When PtVSSe₃ in Cm is calculated with r2SCAN+D3(BJ), the net magnetization is 0.17 μB/atom.
We ran HSE06 on the (100) surface of Co2Pt2Ni3 in C2/m (8.0 Å film) and found that its net magnetization is 1.14 μB/atom.
When the (0001) surface of Mn3C2 in R-3c (4.4 Å film) is calculated with PBEsol, the net magnetization is 1.32 μB/atom.
We ran MGGAC on BiRuO₄ in Cmcm and found that its net magnetization is 0.22 μB/atom.
We ran r2SCAN on the (110) surface of Cs2MnCl6 in Fm-3m (14.3 Å film) and found that its net magnetization is 0.33 μB/atom.
We ran TM on CrZrHf₂N₄ in Pmmm and found that its net magnetization is 0.33 μB/atom.
When the (110) surface of half-Heusler ErNiSb in F-43m (6.6 Å film) is calculated with PBEsol, the net magnetization is 0.95 μB/atom.
We ran optB88-vdW on Sn₂MnY₆ in P-62m and found that its net magnetization is 0.00 μB/atom.
We ran HSEsol on the (110) surface plane of FeN₄ in P-1 (film thickness 7.1 Å) and found that its net magnetization is 0.30 μB/atom.
When Mn₂SbVO₆ in P2₁/c is calculated with r2SCAN (remark: not the ground state), the net magnetization is 1.20 μB/atom.
We ran HSE06 on the (11-20) surface of IrRhCoNi in R3m (6.6 Å film) and found that its net magnetization is 0.97 μB/atom.
When MoYO₄ in I4₁/amd is calculated with PBEsol, the net magnetization is 0.16 μB/atom.